Calculated properties

* ScIrRh6 (Fm-3m): HSE06 (remark: doubtful: it includes the strain energy of another functional's geometry) formation energy per atom -0.45 eV per atom
* ordered In0.5Al0.5P0.25Sb0.75 (P3m1): SCAN (remark: doubtful: it includes the strain energy of another functional's geometry) formation energy per atom -0.20 eV per atom